[GW (G₀W₀@HSE06)] MgCdZnSe3 [P63mc]: onset of strong absorption (10 per μm) = 3.940 eV, reflectance at 589 nm = 16.41 %, refractive index at 589 nm = 2.362, extinction coefficient at 589 nm = 0.000, refractive index at 193 nm = 2.476, extinction coefficient at 193 nm = 1.490
[HSE06] CaSbO3 [R-3]: onset of strong absorption (10 per μm) = 3.207 eV, reflectance at 589 nm = 14.51 %, refractive index at 589 nm = 2.231, extinction coefficient at 589 nm = 0.000, refractive index at 193 nm = 2.306, extinction coefficient at 193 nm = 0.734
[PBEsol] beta-NaFeO2-type magnesium silicon nitride, at 6 GPa: onset of strong absorption (10 per μm) = 5.418 eV, reflectance at 589 nm = 13.66 %, refractive index at 589 nm = 2.173, extinction coefficient at 589 nm = 0.000, refractive index at 193 nm = 2.933, extinction coefficient at 193 nm = 0.862
[r2SCAN] InSbP2O8 [C2/m]: onset of strong absorption (10 per μm) = 4.703 eV, reflectance at 589 nm = 9.143 %, refractive index at 589 nm = 1.867, extinction coefficient at 589 nm = 0.000, refractive index at 193 nm = 1.834, extinction coefficient at 193 nm = 0.697
[HSE06] AuRhO2 [R-3m], +3.6% shear strain between [1-100] and [0001]: onset of strong absorption (10 per μm) = 2.603 eV, reflectance at 589 nm = 26.88 %, refractive index at 589 nm = 3.154, extinction coefficient at 589 nm = 0.000, refractive index at 193 nm = 1.766, extinction coefficient at 193 nm = 1.760
[DD-PBE0] CaGeTe2 [Fd-3m]: onset of strong absorption (10 per μm) = 2.148 eV, reflectance at 589 nm = 44.36 %, refractive index at 589 nm = 4.968, extinction coefficient at 589 nm = 0.310, refractive index at 193 nm = 0.622, extinction coefficient at 193 nm = 1.671
[MN15-L] ordered Cs0.25Rb0.25K0.5SrBi [I4mm]: onset of strong absorption (10 per μm) = 1.661 eV, reflectance at 589 nm = 42.63 %, refractive index at 589 nm = 4.015, extinction coefficient at 589 nm = 1.687, refractive index at 193 nm = 0.896, extinction coefficient at 193 nm = 0.872
[PBEsol] BiSc3O6 [R-3], on the lattice of YSc3O6: onset of strong absorption (10 per μm) = 3.851 eV, reflectance at 589 nm = 17.78 %, refractive index at 589 nm = 2.458, extinction coefficient at 589 nm = 0.000, refractive index at 193 nm = 2.275, extinction coefficient at 193 nm = 1.608
[HSE06] La6IrO12 [R-3], +3% biaxial strain in the (0001) plane, other dimensions held: onset of strong absorption (10 per μm) = 2.766 eV, reflectance at 589 nm = 16.36 %, refractive index at 589 nm = 2.358, extinction coefficient at 589 nm = 0.000, refractive index at 193 nm = 2.481, extinction coefficient at 193 nm = 0.685
[r2SCAN] Ca3CdS4 [Pmmm]: onset of strong absorption (10 per μm) = 3.649 eV, reflectance at 589 nm = 18.14 %, refractive index at 589 nm = 2.484, extinction coefficient at 589 nm = 0.000, refractive index at 193 nm = 2.342, extinction coefficient at 193 nm = 1.700
[HSE06] K2RbAsF6 [Fm-3m]: onset of strong absorption (10 per μm) = 5.434 eV, reflectance at 589 nm = 3.687 %, refractive index at 589 nm = 1.475, extinction coefficient at 589 nm = 0.000, refractive index at 193 nm = 2.037, extinction coefficient at 193 nm = 0.411
[r2SCAN] cesium hexafluoroaluminate [I4/mmm]: onset of strong absorption (10 per μm) = 7.993 eV, reflectance at 589 nm = 4.247 %, refractive index at 589 nm = 1.519, extinction coefficient at 589 nm = 0.000, refractive index at 193 nm = 1.658, extinction coefficient at 193 nm = 0.000